We ran LDA on hexagonal ZrTiN$_2$ [P-6m2] (-1.5% biaxial strain in the (0001) plane) and found that its volume is 10.1 Å³/atom.